Computed values

gas-phase dissociation OiPr → iPr + O, parent molecule: isopropoxyl radical
functional: ωB97M-V//ωB97X-D3(BJ)
remark: not checked against measurements
bond dissociation energy at 0 K: 3.97 eV

cleavage of the RuF(CO)4–F bond in gas-phase RuF2(CO)4
functional: r2SCAN-D4//ωB97X-D3(BJ)
remark: not checked against measurements
bond dissociation energy at 0 K: 3.95 eV

gas-phase dissociation AlMeI2 → AlMeI + I
functional: CCSD(T)//ωB97X-D3(BJ)
remark: not checked against measurements
bond dissociation energy at 0 K: 3.51 eV

reaction ZnH(CF3)(g) → ZnH(g) + CF3(g)
functional: r2SCAN-D4//ωB97X-D3(BJ)
remark: not checked against measurements
bond dissociation energy at 0 K: 2.91 eV

the gas-phase dissociation TiF4(NHMe2) → TiF4 + HNMe2
functional: r2SCAN-D4//ωB97X-D3(BJ)
remark: not checked against measurements
bond dissociation energy at 0 K: 0.97 eV

the gas-phase dissociation Ir(PF3)3 → Ir(PF3)2 + PF3
functional: B2GP-PLYP-D3(BJ)//ωB97X-D3(BJ)
remark: not checked against measurements
bond dissociation energy at 0 K: 1.99 eV

gas-phase dissociation BH3(OMe2) → BH2(OMe2) + H
functional: PBE0-D3(BJ)//ωB97X-D3(BJ)
remark: not checked against measurements
bond dissociation energy at 0 K: 4.17 eV

the gas-phase dissociation SnF(OH)3 → SnF(OH)2 + OH
functional: r2SCAN-D4//ωB97X-D3(BJ)
remark: not checked against measurements
bond dissociation energy at 0 K: 3.50 eV

the gas-phase dissociation tBu-dad → (CH3)3CNCHCHNC(CH2)(CH3)2 + H, parent molecule: 1,4-di-tert-butyl-1,4-diazabutadiene
functional: PBE0-D3(BJ)//ωB97X-D3(BJ)
remark: not checked against measurements
bond dissociation energy at 0 K: 4.18 eV

gas-phase dissociation CoCp(NH3) → Co(NH3) + Cp
functional: B2GP-PLYP-D3(BJ)//ωB97X-D3(BJ)
remark: not checked against measurements; a ground state's spin is unsure
bond dissociation energy at 0 K: 3.96 eV

the gas-phase dissociation CF3CO → CF3C + O, parent molecule: trifluoroacetyl radical
functional: B2GP-PLYP-D3(BJ)//ωB97X-D3(BJ)
remark: not checked against measurements
bond dissociation energy at 0 K: 8.04 eV

gas-phase dissociation SiMeCl3 → SiMeCl2 + Cl
functional: ωB97M-V//ωB97X-D3(BJ)
remark: not checked against measurements
bond dissociation energy at 0 K: 4.88 eV

gas-phase dissociation SnH3Me → SnH3 + CH3
functional: PBE0-D3(BJ)//ωB97X-D3(BJ)
remark: not checked against measurements
bond dissociation energy at 0 K: 2.84 eV

cleavage of the MoO2–H bond in gas-phase MoO2H
functional: B2GP-PLYP-D3(BJ)//ωB97X-D3(BJ)
remark: not checked against measurements
bond dissociation energy at 0 K: 3.01 eV

gas-phase dissociation As2 → As + As, parent molecule: diarsenic
functional: r2SCAN-D4//ωB97X-D3(BJ)
remark: not checked against measurements
bond dissociation energy at 0 K: 3.85 eV

cleavage of the ReI–I bond in gas-phase ReI2
functional: ωB97M-V//ωB97X-D3(BJ)
remark: not checked against measurements; a ground state's spin is unsure
bond dissociation energy at 0 K: 3.36 eV